Calculated properties

monoclinic CaCu₂SiS₃Se (Cm, No. 8); MACE-MPA-0 (machine-learned potential) (remark: without LO-TO splitting); highest phonon wavenumber at q = 0 (without LO–TO splitting) 485 cm-1
rhombohedral Ga₃In₅N₄As₄ (R3m, No. 160); DFT-PBEsol; ΔHf 0.03 eV/atom
RhPd2Pt2 (C2/m); MACE-MPA-0 (machine-learned potential); GH 70.77 GPa; aggregate Young's modulus Y (VRH) 190.9 GPa; VRH Poisson's ratio 0.348; polycrystalline longitudinal sound velocity 4.440 km/s; speed of sound (shear waves, polycrystal) 2.141 km/s; ΘD (elastic) 289.3 K
Ti2SnSe6 (C2/m); DFT (LDA); D(E) averaged from about 0.2 eV below to about 0.2 eV above EF 0.284 states/eV per atom
monoclinic ScGdY₂S₆ (C2/m, No. 12); SevenNet-0 (machine-learned potential); K0 66 GPa
IrAg (Pm-3m); PET-OMat-S (machine-learned potential); V/N 16.0 Å^3/atom
trigonal ZnCd₃S₃Te (P3m1, No. 156), [11-20] axis strained uniaxially by -1%; DFT-r2SCAN; cell length a 4.183 Å; lattice parameter c 13.87 Å; ρ 4.987 g/cm³; mean nearest-neighbor separation 2.506 Å; shortest Te–X distance (X in the first shell) 2.747 Å; d_max from Te to its first coordination shell 2.813 Å
orthorhombic Fe₂MnSiGe (Pmma, No. 51); DFT-PBEsol; magnetic moment 0.93 μB per atom